Simulation summary

Formula & Symmetry & System & Method & Result \\
\hline
wurtzite GaN & P63mc & C on Ga's site next to F on N's site & HSE06 & trap level E$_t$ − E$_v$ (3+/2+) 2.14 eV; trap depth E$_c$ − E$_t$ (3+/2+) 1.05 eV; trap level E$_t$ − E$_v$ (2+/0) 2.93 eV; trap depth E$_c$ − E$_t$ (2+/0) 0.27 eV \\
(100) Y$_4$Co$_2$InGe$_4$ surface & C2/m & In termination above Ge & r2SCAN & E$_{vac}$ − E$_F$ 4.20 eV \\